First-principles data

Task: estimate the DFT-r2SCAN result for ZrTa3Re4 (R3m).
Answer: formation energy -0.22 eV per atom

Q: What does HSE06+SOC give for a GeSn (12.5% Sn)/SiGe (84.375% Ge) heterostructure grown on Ge0.9Sn0.1(001)?
A: The conduction band offset ΔE_c (positive if lower in Ge0.875Sn0.125) is 0.170 eV, the valence band offset ΔE_v (positive if lower in Si0.15625Ge0.84375) is 0.148 eV, the theoretical band gap E_g of Ge0.875Sn0.125 is 0.280 eV and the theoretical band gap E_g of Si0.15625Ge0.84375 is 0.598 eV.

Task: estimate the r2SCAN+rVV10 result for the FeCo(110) [Pm-3m]/LaGaO3(100) [Pnma] interface (remark: this method failed a lab check: work of separation).
Answer: ideal work of separation 1.85 J/m^2

Q: What does r2SCAN+rVV10 with HSE06 band edges give for a Mg2SiO4(100) [Pnma]/Ca4As2O(001) [I4/mmm] stack?
A: The valence band offset ΔE_v (positive if lower in Ca4As2O) is -4.05 eV and the conduction band offset ΔE_c (positive if lower in Ca4As2O) is 0.867 eV.